Calculated properties

gas-phase negative ion formation via e⁻ + C₂F₄ → C₂F₃ + F⁻, parent molecule: tetrafluoroethylene by B2GP-PLYP-D3(BJ)//ωB97X-D3(BJ) (remark: not checked against measurements) => thermodynamic threshold (T = 0 K) 2.02 eV
fragmentation of gaseous Cr(PF₃) into Cr⁻ and PF₃ upon electron attachment by B2GP-PLYP-D3(BJ)//ωB97X-D3(BJ) (remark: not checked against measurements) => thermodynamic threshold (T = 0 K) -0.39 eV
the gas-phase dissociative electron attachment e⁻ + WO2(OMe)2 → WO2(OMe)⁻ + OCH3 by ωB97M-V//ωB97X-D3(BJ) (remark: not checked against measurements) => thermodynamic threshold (T = 0 K) 2.44 eV
gas-phase dissociative electron attachment e⁻ + TiCp(OMe)3 → Ti(OMe)3 + Cp⁻ by r2SCAN-D4//ωB97X-D3(BJ) (remark: not checked against measurements) => thermodynamic threshold (T = 0 K) 1.39 eV
gas-phase dissociative ionization e⁻ + ZrF2(NMe2) → ZrF(NMe2)⁺ + F + 2 e⁻ by B2GP-PLYP-D3(BJ)//ωB97X-D3(BJ) (remark: not checked against measurements) => thermodynamic threshold (T = 0 K) 13.06 eV
electron ionization of gaseous FeCl₂(CO)₄ with neutral loss of FeCl₂(CO)₃ to leave CO⁺ and 2 free electrons by PBE0-D3(BJ)//ωB97X-D3(BJ) (remark: not checked against measurements; a ground state's spin is unsure) => thermodynamic threshold (T = 0 K) 14.70 eV
formation of the SnCl₃⁺/Br⁻ ion pair in electron collisions with free SnCl₃Br molecules by CCSD(T)//ωB97X-D3(BJ) (remark: not checked against measurements) => thermodynamic threshold (T = 0 K) 8.44 eV
gas-phase dissociative electron attachment e⁻ + ZrCl(OEt) → ZrCl + OEt⁻ by r2SCAN-D4//ωB97X-D3(BJ) (remark: not checked against measurements; a ground state's spin is unsure) => thermodynamic threshold (T = 0 K) 3.48 eV
reaction IrCl₂(OH)(g) + e⁻ → IrCl₂⁺(g) + OH⁻(g) + e⁻ by CCSD(T)//ωB97X-D3(BJ) (remark: not checked against measurements; a ground state's spin is unsure) => thermodynamic threshold (T = 0 K) 10.80 eV
gas-phase ion-pair formation e⁻ + InMe3(OMe2) → InMe2(OMe2)⁺ + CH3⁻ + e⁻ by ωB97M-V//ωB97X-D3(BJ) (remark: not checked against measurements) => thermodynamic threshold (T = 0 K) 7.81 eV
gas-phase ion-pair formation e⁻ + AsH2(SMe) → AsH(SMe)⁺ + H⁻ + e⁻ by ωB97M-V//ωB97X-D3(BJ) (remark: not checked against measurements) => thermodynamic threshold (T = 0 K) 9.65 eV
the gas-phase dissociative ionization e⁻ + S(OMe)2 → S(OMe) + OCH3⁺ (rearranged) + 2 e⁻ by r2SCAN-D4//ωB97X-D3(BJ) (remark: not checked against measurements) => thermodynamic threshold (T = 0 K) 9.94 eV
Cl⁺ fragment ion production via e⁻ + PdCl₂ → PdCl + Cl⁺ + 2e⁻ in the gas phase by ωB97M-V//ωB97X-D3(BJ) (remark: not checked against measurements) => thermodynamic threshold (T = 0 K) 15.06 eV
the gas-phase ion-pair formation e⁻ + Nb(NtBu)F3 → NbF3⁻ + NtBu⁺ (rearranged) + e⁻ by r2SCAN-D4//ωB97X-D3(BJ) (remark: not checked against measurements; a ground state's spin is unsure) => thermodynamic threshold (T = 0 K) 10.61 eV
gas-phase dissociative electron attachment e⁻ + GeMe2Cl2 → GeMe2Cl + Cl⁻ by B2GP-PLYP-D3(BJ)//ωB97X-D3(BJ) (remark: not checked against measurements) => thermodynamic threshold (T = 0 K) 0.75 eV
gas-phase ion-pair formation e⁻ + AlH2(iPr) → AlH2⁻ + iPr⁺ + e⁻ by ωB97M-V//ωB97X-D3(BJ) (remark: not checked against measurements) => thermodynamic threshold (T = 0 K) 9.22 eV
gas-phase negative ion formation via e⁻ + MoO(OH) → Mo(OH) + O⁻ by PBE0-D3(BJ)//ωB97X-D3(BJ) (remark: not checked against measurements) => thermodynamic threshold (T = 0 K) 5.03 eV
the gas-phase dissociative electron attachment e⁻ + TaF5(PH3) → TaF5⁻ + PH3 by ωB97M-V//ωB97X-D3(BJ) (remark: not checked against measurements) => thermodynamic threshold (T = 0 K) -0.64 eV
the gas-phase dissociative electron attachment e⁻ + MeCHO → HCO⁻ + CH3, parent molecule: acetaldehyde by ωB97M-V//ωB97X-D3(BJ) (remark: not checked against measurements) => thermodynamic threshold (T = 0 K) 3.25 eV
gas-phase dissociative electron attachment e⁻ + BH3(PMe3) → BH2(PMe3) + H⁻ by ωB97M-V//ωB97X-D3(BJ) (remark: not checked against measurements) => thermodynamic threshold (T = 0 K) 3.22 eV
gas-phase negative ion formation via e⁻ + NbOBr → NbO + Br⁻ by CCSD(T)//ωB97X-D3(BJ) (remark: not checked against measurements; some of this molecule's thresholds have a large triples correction) => thermodynamic threshold (T = 0 K) 0.56 eV
gas-phase electron-impact dissociative ionization e + SrH₂ → SrH⁺ + H + 2e by r2SCAN-D4//ωB97X-D3(BJ) (remark: not checked against measurements) => thermodynamic threshold (T = 0 K) 7.58 eV
the gas-phase dissociative electron attachment e⁻ + WCl4(OH) → WCl3(OH) + Cl⁻ by PBE0-D3(BJ)//ωB97X-D3(BJ) (remark: not checked against measurements) => thermodynamic threshold (T = 0 K) -0.31 eV
formation of the YF⁺/F⁻ ion pair in electron collisions with free YF₂ molecules by r2SCAN-D4//ωB97X-D3(BJ) (remark: not checked against measurements) => thermodynamic threshold (T = 0 K) 9.63 eV
gas-phase ion-pair formation e⁻ + AlCl2(NMe3) → AlCl2⁻ + NMe3⁺ + e⁻ by r2SCAN-D4//ωB97X-D3(BJ) (remark: not checked against measurements) => thermodynamic threshold (T = 0 K) 6.79 eV
gas-phase ion-pair production with cation rearrangement (e⁻ + SnOBr₂ → SnOBr⁺ + Br⁻ + e⁻) by CCSD(T)//ωB97X-D3(BJ) (remark: not checked against measurements) => thermodynamic threshold (T = 0 K) 7.40 eV
gas-phase ion-pair formation e⁻ + TeH(vinyl) → TeH⁻ + C2H3⁺ + e⁻ by B2GP-PLYP-D3(BJ)//ωB97X-D3(BJ) (remark: not checked against measurements) => thermodynamic threshold (T = 0 K) 9.21 eV
gas-phase ion-pair formation e⁻ + Zr(OMe)2 → Zr(OMe)⁺ + OCH3⁻ + e⁻ by CCSD(T)//ωB97X-D3(BJ) (remark: not checked against measurements; a ground state's spin is unsure) => thermodynamic threshold (T = 0 K) 9.51 eV
the gas-phase dissociative ionization e⁻ + Al(tBu)2 → Al(tBu)⁺ + tBu + 2 e⁻ by PBE0-D3(BJ)//ωB97X-D3(BJ) (remark: not checked against measurements) => thermodynamic threshold (T = 0 K) 8.17 eV
formation of the CH₂FCF₂⁺/H⁻ ion pair in electron collisions with free CH₂FCHF₂ molecules, parent molecule: 1,1,2-trifluoroethane by CCSD(T)//ωB97X-D3(BJ) (remark: not checked against measurements) => thermodynamic threshold (T = 0 K) 11.93 eV
the gas-phase dissociative ionization e⁻ + IrF3(NH2) → IrF3 + NH2⁺ + 2 e⁻ by r2SCAN-D4//ωB97X-D3(BJ) (remark: not checked against measurements) => thermodynamic threshold (T = 0 K) 14.45 eV
the gas-phase dissociative electron attachment e⁻ + Ti(NCO)(OMe)3 → Ti(NCO)(OMe)2 + OCH3⁻ by ωB97M-V//ωB97X-D3(BJ) (remark: not checked against measurements) => thermodynamic threshold (T = 0 K) 2.39 eV